Calculated properties

| compound | space group | case | theory | remark | result | expt. |
|---|---|---|---|---|---|---|
| YInMn2O7 | Imma | - | DFT-HSE06 | - | hole effective mass (harmonic mean over directions) 0.934 m_e; largest atomic spin magnetic moment 2.809 μB | - |
| Cu5AgRu2 | P3m1, trigonal | - | vdW-DF-C09 | doubtful: the average over energy may be far from the value at the Fermi level itself, and can even change the other way | density of states within about 0.2 eV of the Fermi energy 0.811 states/eV per atom | - |
| PtAg3 | I4/mmm | on the lattice of PtZn3 | DFT-r2SCAN | - | incompressibility 334 GPa | - |
| Sn4Pd3Co | P-3m1, trigonal | - | MACE-MPA-0 (machine-learned potential) | - | lowest zone-centre optic mode frequency (negative when imaginary) 69.23 1/cm | - |
| WMoCo2 | P4/mmm | - | DFT-PBEsol | - | θ_D from the mean sound velocity 461.9 K | - |
| chalcopyrite ZnGeP2 | I-42d, tetragonal | -0.5% equibiaxial strain in (110) | DFT-r2SCAN | - | hole effective mass (harmonic mean over directions) 0.230 m_e; total energy per atom referenced to zero strain 0.631 meV atom⁻¹; mean in-plane stress σ_∥ (positive = tensile) -0.957 GPa | unstrained ZnGeP2 (I-42d): hole mass 0.5 m_e (260 to 430 K, transport) |
| LuRuZn4 | F-43m | - | DFT-HSE06 | - | polycrystalline longitudinal sound velocity 4.702 km/s; speed of sound (shear waves, polycrystal) 2.709 km/s; θ_D from the mean sound velocity 360.9 K | - |
| Zn3SiSe2F6 | P-3m1, trigonal | - | HSE06+D3 | - | ρ_calc 4.041 g/cm3; mean NN distance 1.950 Å; lattice parameter a 7.246 Å; lattice parameter c 4.483 Å; average distance from the Se site to its 3 nearest neighbors 2.304 Å | - |
| HgFr4P2 | R-3m, rhombohedral | - | r2SCAN+SOC | - | volume 47.1 Å^3/atom | - |
| MgCdHg4S6 | Cm | +1.6% uniaxial strain along [100], other dimensions held | PET-OMat-S (machine-learned potential) | - | total energy per atom referenced to zero strain 1.520 meV atom⁻¹; uniaxial tensile stress (negative in compression) 1.162 GPa | - |
| Ni4Pd3Co | I4/mmm, tetragonal | - | PET-OMat-S (machine-learned potential) | - | elastic stiffness constant C44 107.2 GPa; Poisson's ratio ν_H in the Hill approximation 0.314; polycrystalline longitudinal sound velocity 5.299 km/s; speed of sound (shear waves, polycrystal) 2.759 km/s; θ_D from the mean sound velocity 395.0 K | - |
| delta-Al3Ni2 | - | - | DFT-r2SCAN | - | ρ_calc 4.873 g/cm3; mean NN distance 2.420 Å; lattice parameter a 4.006 Å; lattice parameter c 4.863 Å; average distance from the Ni site to its 11 nearest neighbors 2.529 Å | density 4.787 g/cm³ (X-ray), a = 4.04, c = 4.9 Å (D5_13 type) |
| N2O | Pnma, orthorhombic | - | PET-OMAD-S+D3(BJ) (machine-learned potential) | - | volume 15.8 Å^3/atom | - |
| Sn3Ge2Si3 | P3m1 | - | DFT-PBEsol | - | computed energy band gap 0.00 eV | - |
| La3RuSi | Pm-3m | - | SOGGA | - | Poisson's ratio ν_H in the Hill approximation 0.307; polycrystalline longitudinal sound velocity 4.030 km/s; speed of sound (shear waves, polycrystal) 2.126 km/s; θ_D from the mean sound velocity 229.1 K | - |
| CuKCs4O2Te | P4/mmm, tetragonal | lattice parameters set to Cs4KCuO2Se values | DFT-PBEsol | - | incompressibility 25 GPa | - |